Simulation summary

r²SCAN+U run on Ba4Mn3O10 (space group #64), (0 1 0) slab, outermost layer BaO, subsurface Mn finished: surface energy = 0.71 J/m2
r2SCAN meta-GGA run on AgRuO4 (space group #88), (1 0 1) slab, outermost layer O, subsurface O, Ru, O, O and Ag finished: surface energy = 0.58 J/m2
r2SCAN meta-GGA run on Lu2In (space group #194), (10-10) slab, outermost layer half a layer of Lu, subsurface LuIn finished: surface energy = 1.19 J/m2
r2SCAN meta-GGA run on Mg1.476Ni0.524Si (space group Fm-3m), random alloy (remark: The cell didn't keep the structure that is given, since its atoms moved up to 1.8 Å from their sites, so its values are those of a distorted form) finished: mean lengths of the given structures bonds (Mg–Si) = 2.78 Å, mean lengths of the given structures bonds (Ni–Si) = 2.49 Å
HSE06 hybrid DFT run on InGaZnO4 (space group P2/m), N on O's site next to interstitial F, an ordered alloy (remark: N_O–F_i(0) can rearrange into a lower defect; the host may rearrange around N_O–F_i(0); N_O–F_i can rearrange into a lower defect; F_i can rearrange into a lower defect) finished: binding energy (positive if they attract) (between neutral defects) = 1.32 eV
HSE06 hybrid DFT run on cubic indium monophosphide (space group #216), defect pair of magnesium at the indium position and selenium at the phosphorus position finished: binding energy (positive if they attract) (Fermi level at the valence band's top) = 0.54 eV, binding energy (positive if they attract) (Fermi level at mid-gap) = 0.54 eV, binding energy (positive if they attract) (Fermi level at the conduction band's bottom) = 0.54 eV, binding energy (positive if they attract) (between neutral defects) = 1.89 eV
r²SCAN with HSE06 band edges run on Y2MoO3(SeO3)3 (space group #2), oxygen vacancy, Wyckoff position 2i (0.04, 0.19, 0.39) (remark: further charges may be stable) finished: emission width at 300 K (hole capture at charge 0) = 0.60 eV
r²SCAN+rVV10 with HSE06 band edges run on Sr2CaP2 (space group #72), lithium at the calcium position, optimal growth conditions for forming the defect finished: formation energy with Fermi level at valence band top (charge +2) = 0.93 eV, formation energy with Fermi level at valence band top (charge +1) = 0.49 eV, formation energy with Fermi level at valence band top (charge -1) = 1.36 eV
DD-RSH-CAM run on Zn2TeSe (space group Cm), interstitial H finished: transition level above valence band (+1/-1) = 1.39 eV, transition level below conduction band (+1/-1) = 1.20 eV
r2SCAN meta-GGA run on SmCoIn5 (space group P4/mmm), (112) surface, ending in 2 In over SmCoIn finished: surface energy = 0.91 J/m2
r2SCAN meta-GGA run on Na5Al3F14 (space group #128), (1 0 0) slab, outermost layer 2 Na, subsurface half a layer of F and 2 F finished: surface energy = 0.69 J/m2
r2SCAN meta-GGA run on Hf3MoC4 (space group R-3m), (0001) surface, ending in half a plane of Mo over C finished: surface energy = 3.13 J/m2